Computed values

Compound; Space group; System; Functional; Result; lab value
Pb2TiSiO6; P4/mmm; -; DFT (r2SCAN); "density 8.650 g/cm³; mean distance to the nearest neighbour 2.014 Å; lattice constant a 3.866 Å; lattice constant c 7.530 Å; mean distance from the Si site to its 6 nearest neighbours 1.867 Å"; -
full-Heusler ZrRu₂Sn; -; (001) plane strained biaxially by -1%; DFT (r2SCAN); "density 10.41 g/cm³; mean distance to the nearest neighbour 2.775 Å; shortest distance from Zr to its first shell of neighbours 2.775 Å; longest distance from Zr to its first shell of neighbours 2.775 Å; strain normal to the (001) plane 0.753 %"; -
Pd; Fm-3m; -1.6% biaxial strain in the (110) plane; DFT (r2SCAN); "density 11.96 g/cm³; mean distance to the nearest neighbour 2.720 Å; shortest distance from Pd to its first shell of neighbours 2.720 Å; longest distance from Pd to its first shell of neighbours 2.824 Å; strain normal to the (110) plane 2.174 %"; unstrained Pd (Fm-3m): density 12 g/cm³ (near STP)
tetragonal MgHfN₂; I4₁/amd; -; DFT (r2SCAN); "density 8.589 g/cm³; mean distance to the nearest neighbour 2.197 Å; lattice constant a 4.418 Å; lattice constant c 9.143 Å; mean distance from the Hf site to its 6 nearest neighbours 2.205 Å"; -
Ag2LiAsTeSe3; P1; -; DFT (r2SCAN); "density 5.263 g/cm³; mean distance to the nearest neighbour 2.475 Å; lattice constant a 5.990 Å; lattice constant b 6.138 Å; lattice constant c 7.069 Å; mean distance from Se to its 4 nearest neighbours 2.566 Å"; -
Ni5PdB6; Cm; -; DFT (r2SCAN); "density 7.041 g/cm³; mean distance to the nearest neighbour 1.907 Å; lattice constant a 4.836 Å; lattice constant b 8.383 Å; lattice constant c 5.640 Å; β of the conventional cell 106.5 °"; -
hexagonal KLaSe₂; P6₃/mmc; -; DFT (r2SCAN); "density 4.278 g/cm³; mean distance to the nearest neighbour 3.119 Å; lattice constant a 4.425 Å; lattice constant c 15.38 Å; mean distance from the Se site to its 3 nearest neighbours 3.032 Å"; -
rhombohedral BaAs₂B₂O₇; R32; -; DFT-PBEsol; "density 4.567 g/cm³; mean distance to the nearest neighbour 1.630 Å; lattice constant a 4.907 Å; lattice constant c 22.01 Å; mean distance from the As site to its 3 nearest neighbours 1.792 Å"; -
cubic potassium tantalum oxide; -; -2.4% [001] uniaxial strain; DFT (r2SCAN); "density 7.124 g/cm³; mean distance to the nearest neighbour 2.139 Å; shortest distance from Ta to its first shell of neighbours 1.947 Å; longest distance from Ta to its first shell of neighbours 2.003 Å; mean transverse strain 0.381 %"; unstrained KTaO3 (cubic, Pm-3m): density 7.015 g/cm³ (single crystal)
rhombohedral KAg₂YCl₆; R3̄; -; DFT (r2SCAN); "density 3.083 g/cm³; mean distance to the nearest neighbour 2.716 Å; lattice constant a 6.824 Å; lattice constant c 22.30 Å; mean distance from the Y site to its 6 nearest neighbours 2.653 Å"; -
monoclinic Li₂CdSnSe₂Te₂; C2; -; DFT (r2SCAN); "density 4.653 g/cm³; mean distance to the nearest neighbour 2.609 Å; lattice constant a 13.77 Å; lattice constant b 6.165 Å; lattice constant c 6.138 Å; β of the conventional cell 115.6 °"; -
trigonal Pb₂NH; P3̄m1; -; DFT (r2SCAN); "density 10.11 g/cm³; mean distance to the nearest neighbour 2.569 Å; lattice constant a 3.571 Å; lattice constant c 6.389 Å; mean distance from the Pb site to its 6 nearest neighbours 2.610 Å"; -
orthorhombic CdHg₂Zn₃S₆; Pmm2; -; DFT (r2SCAN); "density 5.550 g/cm³; mean distance to the nearest neighbour 2.413 Å; lattice constant a 3.961 Å; lattice constant b 3.963 Å; lattice constant c 17.19 Å; mean distance from the S site to its 4 nearest neighbours 2.448 Å"; -
Cd6MgSe3Te4; R3m; -; hybrid DFT (HSE06); "density 5.318 g/cm³; mean distance to the nearest neighbour 2.715 Å; lattice constant a 4.504 Å; lattice constant c 77.09 Å; mean distance from the Mg site to its 4 nearest neighbours 2.725 Å"; -
orthorhombic PbGeSi₄; Imm2; -; DFT (r2SCAN); "density 4.657 g/cm³; mean distance to the nearest neighbour 2.438 Å; lattice constant a 4.021 Å; lattice constant b 4.026 Å; lattice constant c 17.27 Å; mean distance from the Pb site to its 4 nearest neighbours 2.609 Å"; -
triclinic Na₂PtI₂Br₄; P1̄; -; r2SCAN+D3(BJ); "density 4.943 g/cm³; mean distance to the nearest neighbour 2.632 Å; lattice constant a 7.142 Å; lattice constant b 7.223 Å; lattice constant c 7.223 Å; mean distance from I to its nearest neighbour 2.690 Å"; -